At the LDA level, VC (vanadium(IV) carbide) (space group Fm3̄m, no. 225) (on the lattice of TaC) shows a mean density of states in a window of roughly ±0.2 eV centred on EF of 0.770 states/eV per atom, a mean Fermi speed of 3.677 10⁵ m/s and a maximum atom-resolved spin moment of 0.000 Bohr magnetons. At the GLLB-SC level, GaAlO3 (space group P21) (remark: doubtful) shows a directionally averaged hole effective mass (harmonic mean) of 4.690 m_e. At the r²SCAN+D3(BJ) level, Mg2Pb (space group Fm-3m) shows a calculated band gap of 0.3 eV. According to GGA-PBEsol, BaAl₂TiO₆ (space group P4/mmm, no. 123) has a directionally averaged hole effective mass (harmonic mean) of 1.673 m_e.